[DFT (r2SCAN)] BiSc5Se4(100) slab (space group Immm), slab thickness = 7.8 Å: surface energy = 0.85 J/m²
[DFT (PBEsol)] Cu6Ge2Y (space group P4/mmm), neutral V_Cu defect (14-fold site), 36-atom host supercell: density of states within about 0.4 eV of the Fermi level = 0.341 states/eV per atom
[MS2] C2Nb (space group P6_3/mmc): density of states within about 0.4 eV of the Fermi level = 0.361 states/eV per atom
[DFT (r2SCAN)] CaZnSi (space group P63/mmc), neutral Si vacancy, 24-atom cell: density of states within about 0.4 eV of the Fermi level = 0.343 states/eV per atom